* orthorhombic Sc2InN3 (Pmmn): r2SCAN lattice parameter a 3.230 Å, length of lattice vector b 4.554 Å, c-axis lattice parameter 9.627 Å, density ρ 5.788 g/cm3, avg. NN distance r_NN 2.245 Å, shortest interatomic distance d_min 2.214 Å
* HfTiNi2, (11-20) thin film, about 8 Å thick (on the ordered crystal's own axes), with Pt for the outermost Ni: PBEsol avg. NN distance r_NN 2.530 Å, thickness t measured between outermost atomic centres 6.479 Å, nearest-neighbor distance between a substituted site and the rest of the film 2.579 Å
* triclinic Ba3NiRu2Ir3Sb2As4 (P1): r²SCAN+rVV10 D(E) averaged from about 0.4 eV below to about 0.4 eV above E_F 0.550 states/eV per atom
* Nb3WMo4 (P4/mmm): PBEsol elastic stiffness constant C33 428.1 GPa, elastic stiffness constant C44 75.09 GPa, Hill-averaged Poisson ratio 0.325
* Ruddlesden–Popper Ba3Sn2O7, point defect Fe_Sn, 1 in 4: r²SCAN-L (remark: doubtful) calculated widest band gap in the vicinity of the Fermi level 0.205 eV
* trigonal Pb2Bi2S3Po2 (P-3m1), point defect Se_Po, 1 in 8: optB86b-vdW calculated widest band gap in the vicinity of the Fermi level 0.224 eV, calculated occupied-unoccupied gap 0.224 eV
* (010) orthorhombic Sr2Cu surface (Pnma), 6.4 Å film: HSE06 (remark: doubtful: it includes the strain energy of another functional's geometry) E_surf 0.49 J/m^2
* (11-20) rhombohedral Fe2Ni5 surface (R-3m), 3.7 Å film: r2SCAN work function Φ 4.08 eV
* (101) tetragonal Zr5Al3 surface (I4/mcm), 4.8 Å film: HSE06 calculated band gap 0.00 eV
* trigonal SnBiSe (P3m1), point defect In_Bi (next to 3 Bi and 3 Se), 1 in 8: optPBE-vdW (remark: doubtful: it includes the strain energy of another functional's geometry) energy of substitution 0.39 eV
* orthorhombic PbSn2S2Se (Cmc21): HISS calculated band gap 0.62 eV
* trigonal Au3In5Sn (P3m1), point defect Au_In⁰ (site 1 of 5), 36-atom cell: optB88-vdW D(E) averaged from about 0.4 eV below to about 0.4 eV above E_F 0.352 states/eV per atom
* tetragonal LiZn2GaO4 (I-42m), point defect Ag_Zn, 1 in 8: AM05 calculated widest band gap in the vicinity of the Fermi level 1.294 eV, calculated occupied-unoccupied gap 0.000 eV
* tetragonal Ge9Si (I-4), point defect Ge_Si⁰, 40-atom cell, Si-rich: SevenNet-l3i5 (machine-learned potential) formation enthalpy 0.02 eV
* rhombohedral Sc3Hf5P8 (R-3m), point defect Cl_P (next to 4 Hf and 2 Sc), 12.5% Cl: TPSS D(E) averaged from about 0.4 eV below to about 0.4 eV above E_F 0.323 states/eV per atom
* SiSbSe3, point defect V_Sb⁰ in a sheet, 30-atom cell: r2SCAN (remark: doubtful) work function Φ 5.77 eV
* monoclinic Au7AgIn2Sn2 (C2/m), point defect Bi_Sn, 1 in 4: AM05 (remark: doubtful: it includes the strain energy of another functional's geometry) energy of substitution 0.27 eV
* orthorhombic MgY3Pd2CuAl2 (Amm2): HSE06 D(E) averaged from about 0.4 eV below to about 0.4 eV above E_F 0.508 states/eV per atom
* MgPd2As, (001) film, about 8 Å thick (on the ordered crystal's own axes), with In for the outermost Mg: v2-sregTM D(E) averaged from about 0.2 eV below to about 0.2 eV above E_F 0.467 states/eV per atom
* rhombohedral La2FePdO6 (R-3): PBEsol+U (remark: not the ground state) D(E) averaged from about 0.4 eV below to about 0.4 eV above E_F 0.201 states/eV per atom, spin polarisation in the vicinity of the Fermi level -82.99 %, max. atomic spin moment m_s 4.019 μB
* RhPd, (0001) thin film, about 9 Å thick ({0001} on the underlying hexagonal axes), with Li for the outermost Pd: LDA work function Φ 2.86 eV
* Sc2Pd2Ag (P4/mbm): PET-OMAD-S (machine-learned potential) elastic stiffness constant C44 42.49 GPa, Hill-averaged Poisson ratio 0.348, longitudinal sound velocity v_l (polycrystalline) 4.495 km/s, aggregate shear-wave velocity V_S 2.169 km/s, Debye temperature (elastic) 277.7 K
* monoclinic CsKAcBiTe4 (P2/m): MACE-MPA-0 (machine-learned potential) cell volume per atom 42.8 Å^3/atom
* Ti2Fe3Sb2 (R3m), (11-20) surface, 10.4 Å film: PBEsol E_surf 2.04 J/m^2